DFT results

Calculations on Sc4AgGa2Al (space group R-3m) with r2SCAN yield an E_f of -0.51 eV per atom. Calculations on FeV(P2O7)2 (space group P1) with r2SCAN+U yield an elastic tensor component C44 of 65.3 GPa, an elastic tensor component C55 of 59.0 GPa, an elastic tensor component C66 of 33.0 GPa, an elastic tensor component C14 of -3.2 GPa, an elastic tensor component C15 of 2.7 GPa and an elastic tensor component C16 of 23.0 GPa. With r2SCAN+rVV10, we obtain for tin diselenide (SnSe2) (space group Ibam) a Sn 5s electron count per atom (filled states) of 1.3, a centre of gravity of the occupied Sn 5s states with respect to the top of the valence band of -7.60 eV, a Sn 5p electron count per atom (filled states) of 2.0, a Se 4p electron count per atom (filled states) of 4.5 and a centre of gravity of the occupied Se 4p states with respect to the top of the valence band of -1.84 eV. With r2SCAN+U, we obtain for Ba3MnTi2O8 (space group P-3m1) an electron density-of-states effective mass of 1.8 m0, a conduction-band effective DOS at room temperature of 5.9e+19 cm^-3, a spacing of the two lowest conduction bands in the spin channel of the CBM of 0.00 eV, a ΔE from CBM to opposite-spin CBM of 0.09 eV, a valence band DOS mass of 31 m0 and a Nv at room temperature of 4.4e+21 cm^-3.